Simulation summary

We ran HSE on a random solid solution of CuGa(Te1−xSx)2 (x = 0.625) (#122) and found that its calculated E_gap is 1.50 eV.
When the point defect V_Ga in Sr3GaN3 (#176) (growth conditions giving the lowest defect formation energy) is calculated with r2SCAN with HSE06 band edges (remark: further charges may be stable), the formation energy with the Fermi level at midgap is 0.98 eV.
When olivine NaYGeO4(110) (terminated by 2 O over GeO2, from the bulk band edges) is calculated with r²SCAN, the ionisation energy is 6.84 eV.
When the point defect C_N in BaHfN2 (#129) (2a site (0.75, 0.25, 0), most favorable growth conditions for the defect) is calculated with r2SCAN with HSE06 band edges (remark: further charges may be stable), the formation energy at the VBM for charge state +1 is 2.67 eV and the formation energy at the VBM for charge state -1 is 2.68 eV.
When the (001) surface of Hg(OH)F (P212121) (ending in OHF over Hg, from the bulk band edges) is calculated with HSE, the electron affinity is 4.37 eV.
When the (331) surface of Mg2C (Fm-3m) (ending in Mg over C, from the bulk band edges) is calculated with r²SCAN, the electron affinity is 2.65 eV.
We ran HSE on K on Ba's site in Ba2BiSbO6 (R-3) and found that its (0/-) defect level above the top of the valence band is 0.01 eV and its (0/-) defect level below the bottom of the conduction band is 2.85 eV.
When Ge(SeO3)2(001) (#14) (terminated by O over Se, from the bulk band edges) is calculated with r²SCAN, the electron affinity is 3.73 eV.
When the (110) surface of MgTe2O5 (Pbcn) (ending in O over Mg, from the bulk band edges) is calculated with r²SCAN, the ionisation energy is 6.10 eV.
We ran r2SCAN with HSE06 band edges on the point defect C_N in LaMg2NbN4 (#31) (on the 2a site, fractional coordinates 0, 0.14, 0.53) (remark: further charges may be stable) and found that its PL FWHM (300 K, electron capture, initial charge 0) is 0.44 eV.
We ran HSE on F on S's site in HfP2S6 (Fdd2) (site 16b at 0.01 0.27 0.33) and found that its (+/-) defect level above the top of the valence band is 1.35 eV and its (+/-) defect level below the bottom of the conduction band is 1.90 eV.
We ran r²SCAN on ErZnTl(11-21) (#194) (terminated by a half layer of ZnTl over Er) and found that its surface energy γ̄ (mean of top and bottom surfaces) is 1.15 J/m² and its average tensile surface stress (τ_11 + τ_22)/2 is 1.4 N/m.
When Ba2Mg12Sn7(11-20) (#147) (terminated by a half layer of Ba2Sn over Mg) is calculated with r²SCAN, the E_surf is 0.74 J/m².
When a nearest-neighbor Mg_Hf–Si_Hf pair in hafnium oxide (#29) is calculated with HSE, the E_bind (Mg_Hf′′ + Si_Hf× -> (Mg_Hf-Si_Hf)′′, energy released on pairing) is 0.35 eV and the E_bind (Mg_Hf′′ + Si_Hf′ -> (Mg_Hf-Si_Hf)′′′, energy released on pairing) is 0.18 eV.
We ran r²SCAN on Cu4NiSi2S7(102) (#1) (terminated by 1.5 Cu (out of Cu4NiSi2) over 7 S) and found that its work function φ is 5.42 eV.
When the (001) surface of In4GeSb2Te (I-42m) (ending in half a plane of Sb over 2 In) is calculated with r2SCAN+rVV10, the E_surf is 0.69 J/m².
When Fe on Hf's site in Hf3ZrS8 (R-3m) is calculated with r2SCAN+rVV10 with HSE06 band edges, the PL FWHM (300 K, electron capture, initial charge +1) is 0.30 eV.
When the point defect Pm_Y in yttrium scandate (#73) (Wyckoff 8e, x = 0, y = 0.25, z = 0.04) is calculated with HSE (remark: 4f levels left out), the (0/-) defect level above the top of the valence band is 5.31 eV, the (0/-) defect level below the bottom of the conduction band is 0.32 eV, the (-/2-) defect level above the top of the valence band is 5.40 eV and the (-/2-) defect level below the bottom of the conduction band is 0.24 eV.
We ran r2SCAN with HSE06 band edges on the point defect H_i in MgZn3Se4 (#215) (growth conditions giving the lowest defect formation energy) and found that its formation energy with the Fermi level at midgap is 1.89 eV.
We ran r2SCAN with HSE06 band edges on the point defect Mg_Al in magnesium thioaluminate (#62) (4a site (0, 0, 0), most favorable growth conditions for the defect) (remark: further charges may be stable) and found that its formation energy with the Fermi level at midgap is -0.17 eV.
When the (0001) surface of Ba5Cr5O14 (P-3m1) (ending in BaO (out of BaO2) over Cr) is calculated with r²SCAN, the work function φ is 1.83 eV.
We ran r2SCAN with HSE06 band edges on the point defect La_Ca in lanthanum calcium oxyborate (#8) (Wyckoff position 4b at (0.13, 0.32, 0.34), most favourable chemical potential limit for the defect) (remark: further charges may be stable) and found that its formation energy with the Fermi level at midgap is -0.66 eV.
We ran r²SCAN on Zr migration by the interstitial mechanism in SiC (3C, charge +4) (remark: In r2SCAN a form with the displaced host atom further from the guest, or the host further rearranged, lies up to 0.5 eV below the lowest compact form; this method missed its lab check) and found that its three-dimensional diffusion barrier is 2.89 eV.
We ran r2SCAN+U+rVV10 on Sn3VBr8 (#166) and found that its energy per unit area required to peel a layer from the bulk is 10.9 meV/Å², its E_exfol/atom is 56 meV/atom, its exfoliation energy from a more stable stacking is 11.5 meV/Å² and its ionization potential (IP) of the isolated layer is 5.93 eV.